KMnF3 (Cmcm); r2SCAN+U; volumetric mass density 3.47 g/cm3; energy relative to the most stable decomposition products 43 meV/atom; vs observed: KMnF3 (perovskite, Pm-3m): density = 3.42 g/cm³
CuICl (No. 14); r2SCAN+rVV10; volumetric mass density 4.63 g/cm3; energy relative to the most stable decomposition products 26 meV/atom; crystal binding energy relative to isolated atoms 2.76 eV/atom
Na2C3O7 (No. 5); r2SCAN meta-GGA; volumetric mass density 2.27 g/cm3; energy relative to the most stable decomposition products 55 meV/atom; crystal binding energy relative to isolated atoms 5.32 eV/atom
double perovskite LiNd2IrO6; DFT (PBE); volumetric mass density 7.85 g/cm3; energy relative to the most stable decomposition products -45 meV/atom; DOS at EF 0.45 per eV per atom
V6SeS11 (Pm); r2SCAN+rVV10; volumetric mass density 3.78 g/cm3; energy relative to the most stable decomposition products 36 meV/atom; crystal binding energy relative to isolated atoms 4.70 eV/atom
NiPdF6 (No. 148); r2SCAN meta-GGA; volumetric mass density 4.98 g/cm3; energy relative to the most stable decomposition products -71 meV/atom; crystal binding energy relative to isolated atoms 3.54 eV/atom
Ta2NiBe3 (No. 194); r2SCAN meta-GGA; volumetric mass density 10.60 g/cm3; crystal binding energy relative to isolated atoms 5.60 eV/atom; DOS at EF 0.487 per eV per atom
CaPd2Ge2 (No. 139); r2SCAN meta-GGA; volumetric mass density 7.05 g/cm3; energy relative to the most stable decomposition products -34 meV/atom; crystal binding energy relative to isolated atoms 4.34 eV/atom; DOS at EF 0.50 per eV per atom
CaCoGe2 (P21/m); r2SCAN meta-GGA; volumetric mass density 5.63 g/cm3; energy relative to the most stable decomposition products 39 meV/atom; crystal binding energy relative to isolated atoms 4.06 eV/atom; DOS at EF 0.46 per eV per atom
hexagonal MnNiGe (No. 194); r2SCAN meta-GGA; volumetric mass density 7.92 g/cm3; crystal binding energy relative to isolated atoms 4.21 eV/atom; DOS at EF 0.466 per eV per atom
K2CaBeF6 (Fm-3m); DFT (PBE); volumetric mass density 2.98 g/cm3; energy relative to the most stable decomposition products 166 meV/atom; crystal binding energy relative to isolated atoms 4.59 eV/atom
KLuMn2O6 (No. 65); r2SCAN meta-GGA; volumetric mass density 6.69 g/cm3; energy relative to the most stable decomposition products 97 meV/atom; crystal binding energy relative to isolated atoms 5.29 eV/atom